YScF$_6$ (space group Fm$\bar{3}$m, no. 225) by r²SCAN+D3(BJ)-ATM => formation energy -4.33 eV/atom
SrAg2Si2 (space group I4/mmm), on the lattice of SrAg2Zn2 by r2SCAN meta-GGA => resistivity times mean free path, ρλ (along c) 10.61 10⁻¹⁶ Ω m²